Calculated properties

Formula & Symmetry & System & Functional & Result \\
\hline
Hg2Hf2Zr2N3 & P-3m1 & - & DFT (r2SCAN) & magnetic moment 0.0 μB per atom \\
Ni$_2$PtGa$_3$ & P2$_1$2$_1$2$_1$ & (023) facet, spin polarisation off & DFT (r2SCAN) & work function 4.8 eV \\
MgCd2P2 & P-3m1 & - & hybrid DFT (HSE06) & computed band gap 0.9 eV \\
CdSnI4 & P-3m1 & interstitial H & r2SCAN+rVV10, against HSE06's band edges & defect's donor level, below the conduction-band bottom 1.38 eV; defect's acceptor level, above the valence-band top 0.88 eV; defect's deepest level, from the nearer band edge 0.88 eV; formation energy of interstitial H⁺ at the valence-band top 1.10 eV \\
LaCeScPN$_5$ & Fmmm & - & DFT (r2SCAN) & formation energy -1.6 eV per atom \\
SiN & P6$_3$/mmc & - & DFT (r2SCAN) & volume 12 Å³ per atom \\
ordered Mg$_{0.75}$Cd$_{0.25}$VF$_4$ & Immm & (110) facet & r2SCAN+U & surface energy 0.8 J/m² \\
V2MnB2 & P4/mbm & (211) surface, no spin & DFT (r2SCAN) & surface energy 3.6 J/m² \\
Li$_2$Ta$_5$Os$_3$Ir$_3$Al$_2$Sn$_3$ & C2 & - & hybrid DFT (HSE06) & bulk modulus in HSE06 211 GPa; shear modulus in HSE06 109 GPa; Young's modulus in HSE06 279 GPa \\
2H-CuScO2 & P63/mmc & - & a calculation of effective masses (r2SCAN on HSE06's structure, without spin-orbit coupling) & distance from the holes' edge to the other spin's 0.00 eV \\
HfGa$_2$ & I4$_1$/amd & (001) facet & DFT (r2SCAN) & work function 4.0 eV \\
Ge$_2$Te$_5$ & R$\bar{3}$m & - & r2SCAN+rVV10 & bulk modulus 55 GPa \\
RuAs & Pnma & - & hybrid DFT (HSE06) & formation energy -0.5 eV per atom \\
Fe3AlB4 & Pmmm & - & DFT (r2SCAN) & formation energy -0.2 eV per atom \\
Hf$_5$Sn$_4$ & P6$_3$/mcm & (11$\bar{2}$2) facet & DFT (r2SCAN) & work function 4.2 eV \\
Cs$_4$MgO$_3$ & P$\bar{1}$ & - & hybrid DFT (HSE06) & computed least direct gap 2.63 eV; computed band gap with spin-orbit coupling 2.63 eV \\
Pt3Cu4Zn & P63/mmc & - & DFT (r2SCAN) & formation energy -0.2 eV per atom \\
tetragonal Cs2 Hg1 Sn1 Te4 & I$\bar{4}$2m, tetragonal & - & hybrid DFT (HSE06) & computed band gap 1.3 eV \\
CoSi$_4$ & P4/mmm & - & DFT (r2SCAN) & computed band gap 0.0 eV \\
α-CaAlF$_5$ & - & - & DFT (r2SCAN) & formation energy -4.0 eV per atom \\
YSiTe$_3$ & R$\bar{3}$ & - & r2SCAN+rVV10 & density 5.01 g/cm³; energy above competing phases 6 meV/atom; cohesive energy 4.24 eV/atom \\
Ca$_4$Mg$_5$V$_6$O$_{24}$ & I4$_1$22 & - & hybrid DFT (HSE06) & formation energy -2.8 eV per atom \\
MgBeSi2As4 & I-4 & Ge on As's site & r2SCAN, against HSE06's band edges & defect's deepest level, from the nearer band edge 0.82 eV; defect's acceptor level, above the valence-band top 0.97 eV; defect's classical barrier to capture 0.27 eV; peak energy of the acceptor's emission 0.54 eV \\
TiBe2C2 & P-3m1 & interstitial H & DFT (r2SCAN) & binding energy of one added H atom -1.00 eV; volume that one added H atom takes up 2.9 Å³; change of the cell's net moment with one H atom added 0.00 μB \\